r²SCAN run on B2 Gd1 Rh6 Sn1 (space group P4/mmm) finished: elastic shear modulus = 76 GPa, E = 203 GPa
r²SCAN run on Mg2SeS (space group R-3m) finished: elastic shear modulus = 51 GPa, E = 124 GPa
PBE run on Pt1 Si1 Zr1 (space group Pnma) finished: elastic shear modulus = 101 GPa, E = 255 GPa
r²SCAN run on Ge1 P3 Rh6 Sc1 (space group P-6) finished: elastic shear modulus = 37.4 GPa, E = 105 GPa
r2SCAN+rVV10 run on Ba2Ca(BO3)2 (space group C2/m) finished: elastic shear modulus = 37.9 GPa, E = 100 GPa
r²SCAN run on TbZnSn (space group P63mc) finished: elastic shear modulus = 40 GPa, E = 101 GPa
PBE run on SrBe3O4 (space group P-62c), no spin finished: elastic shear modulus = 78 GPa, E = 196 GPa
r²SCAN run on Al1 Ni4 Sc1 (space group P4/mmm) finished: elastic shear modulus = 80 GPa, E = 207 GPa
r²SCAN run on Ba1 Ge2 Ru2 (space group I4/mmm), nonmagnetic calculation finished: elastic shear modulus = 50 GPa, E = 119 GPa
r²SCAN run on Ce6 Gd1 Th1 (space group I4mm) finished: elastic shear modulus = 24.8 GPa, E = 50 GPa
PBE run on Gd3 Mg1 (space group I4/mmm) finished: elastic shear modulus = 19 GPa, E = 48 GPa
r²SCAN run on Cu3 Si1 (space group Pm-3m) finished: elastic shear modulus = 67 GPa, E = 176 GPa
r2SCAN+rVV10 run on Cr3 Mo3 Rb2 S6 (space group P-6) finished: elastic shear modulus = 22 GPa, E = 56 GPa
r²SCAN run on Ga1 Os2 Ta2 (space group R-3m) finished: elastic shear modulus = 119 GPa, E = 310 GPa
r2SCAN+rVV10 run on thenardite-type Cd₂SiO₄ finished: elastic shear modulus = 46 GPa, E = 124 GPa
r²SCAN run on C4 Ta3 W2 (space group P-3m1) finished: elastic shear modulus = 174.3 GPa, E = 445 GPa